Calculated properties

tetragonal RuRh4Al5 [No. 123], Pd-for-Ru substitution, 1 out of 4
functional: SOGGA11
remark: doubtful: it includes the strain energy of another functional's geometry
substitutional energy: -0.45 eV

rhombohedral Ag2Cu3Al2 [No. 160], neutral Cu vacancy (next to 6 Al and 6 Cu), pure-element reservoirs, 28-atom supercell
functional: GGA-PBEsol
energy of formation: 0.91 eV

FeMn2Co3Pt4 [Amm2]
functional: r2SCAN meta-GGA
remark: doubtful: the cell and its end members may not have kept one structure
energy relative to the composition-weighted average of FeCo5Pt4 and FeMn5Pt4 in their Amm2 forms: -79.96 meV atom⁻¹

monoclinic ordered Hf0.5Zr0.5Ta0.25Nb0.75Sn [No. 5]
functional: r2SCAN meta-GGA
calculated bandgap: 0.00 eV

TiNb2TaC4 [P4/mmm]
functional: r2SCAN meta-GGA
DOS within ~0.4 eV of EF: 0.338 states/eV per atom

Sc5ZrIn4 [P4/mmm], (101) surface, 9.7 Å film
functional: r2SCAN meta-GGA
surface formation energy: 1.39 J/m²

hexagonal CoCuSn2(11-20) surface [No. 187], 6.0-Å-thick slab
functional: GGA-PBEsol
net magnetic moment μ: 0.11 Bohr magnetons per atom

orthorhombic Cs2RbMg12As9 [No. 65]
functional: GGA-PBEsol
electron effective mass m*: 0.34 m_0

cubic ZrAu2Ga [No. 225], Cd-for-Au substitution, 1 out of 16
functional: GGA-PBEsol
substitutional energy: 0.91 eV

tetragonal ordered CdS0.5Se0.5(110) surface [No. 122], 8.4-Å-thick slab
functional: HSE06 hybrid DFT
calculated lowest direct bandgap: 2.414 eV

monoclinic zirconium ditelluride(110) surface [No. 12], 10.7-Å-thick slab
functional: HSE06 hybrid DFT
remark: doubtful
WF: 4.46 eV

tetragonal GaPSe4 [No. 112], Sb-for-Se substitution, 1 out of 32
functional: DD-RSH-CAM
remark: doubtful
calculated maximum bandgap in the neighbourhood of the Fermi energy: 1.330 eV

tetragonal Sc5Ru4Rh [No. 123]
functional: GGA-PBEsol
DOS within ~0.4 eV of EF: 0.785 states/eV per atom

monoclinic Pd4Au2Cu5(001) surface [No. 12], 11.6-Å-thick slab
functional: r2SCAN meta-GGA
surface formation energy: 1.52 J/m²

rhombohedral ordered Hf0.25Zr0.25Ti0.5N(11-20) surface [No. 166], 7.8-Å-thick slab
functional: HSE06 hybrid DFT
remark: doubtful: it includes the strain energy of another functional's geometry
surface formation energy: 2.79 J/m²

orthorhombic CrIn2SbO8 [No. 65]
functional: GGA-PBEsol
calculated maximum bandgap in the neighbourhood of the Fermi energy: 0.383 eV
calculated E_gap (HOMO-LUMO): 0.383 eV

monoclinic BaAs2P(001) surface [No. 12], 13.5-Å-thick slab
functional: GGA-PBEsol
surface formation energy: 0.72 J/m²

M-type GdTaO4 [C2/c], Sn substituting for Ta, 1 in 4
functional: r2SCAN meta-GGA
substitutional energy: 7.34 eV

tetragonal PtPd4InGe [No. 123], Al-for-Pt substitution, 1 out of 4
functional: GGA-PBEsol
DOS within ~0.4 eV of EF: 0.237 states/eV per atom

Hf2Zr2Ti3N7 [R3m], O substituting for N (site 2 of 7), 14.3% O
functional: PBEsol+DMFT
largest screened d-shell local moment in the paramagnetic phase: 0.196 μ_B
max. d-shell μ_inst: 1.479 μ_B

orthorhombic TiSiC2(110) surface [No. 26], 11.4-Å-thick slab
functional: r2SCAN meta-GGA
electron affinity χ: 3.41 eV

orthorhombic WTiMo2Se8 [No. 44], neutral Mo antisite on the Se site (site 4 of 4), 24 atoms/cell
functional: r²SCAN+rVV10
DOS within ~0.4 eV of EF: 0.160 states/eV per atom

tetragonal Y2ZrSb3 [No. 139]
functional: HSE06 hybrid DFT
DOS within ~0.4 eV of EF: 0.320 states/eV per atom

monoclinic Al6As5Se [No. 12]
functional: HSE06 hybrid DFT
DOS within ~0.4 eV of EF: 0.173 states/eV per atom

tetragonal CoAl5 [No. 140], Fe-for-Co substitution, 1 out of 4
functional: GGA-PBEsol
length of lattice vector a: 6.204 angstrom
unit-cell parameter c: 9.525 angstrom
average bond length at the dopant site (10 nearest neighbors): 2.501 angstrom
volumetric strain based on volume per atom: 0.201 %

monoclinic La2FeAlO6 [No. 12], Mn-for-Fe substitution, 1 out of 4
functional: SOGGA
remark: not the ground state; doubtful: the moment doesn't fit the electron count, so bands are partly filled on this k-mesh
calculated maximum bandgap in the neighbourhood of the Fermi energy: 0.467 eV
calculated E_gap (HOMO-LUMO): 0.000 eV

Ag2GeSiTe4 [Fmm2], Au substituting for Ge, 1 in 4
functional: PBEsol+D3
remark: doubtful: it includes the strain energy of another functional's geometry
substitutional energy: 0.76 eV

CuAgAl2Te4 [I-4]
functional: HSE06 hybrid DFT
Voigt–Reuss–Hill shear modulus: 21.55 GPa
VRH Young's modulus: 55.98 GPa
energy relative to the composition-weighted average of CuAlTe2 and AgAlTe2 in their I-42d forms: 5.96 meV atom⁻¹
ν_VRH: 0.299
longitudinal wave velocity of the polycrystalline aggregate: 3.786 km/s
polycrystalline shear wave velocity: 2.027 km/s

NiSn, thin (11-20)-oriented layer, approximately 14 Å thick, with Al on the outermost Sn sites
functional: DFT-LDA
WF: 4.32 eV

orthorhombic Cs2AgCl(001) surface [No. 63], 14.6-Å-thick slab
functional: r2SCAN meta-GGA
average nearest-neighbor distance: 3.291 angstrom
film thickness measured between the outermost atomic centers: 12.79 angstrom
minimum distance between any two atoms: 2.879 angstrom

orthorhombic BaYAgS2Se [No. 63], neutral native Ba interstitial, pure-element reservoirs, 36-atom supercell
functional: GGA-PBEsol
remark: doubtful
energy of formation: 1.52 eV

tetragonal Ti5Pt4Pd [No. 123], neutral Ti vacancy (site 2 of 3), 40 atoms/cell
functional: BEEF-vdW
DOS within ~0.4 eV of EF: 1.070 states/eV per atom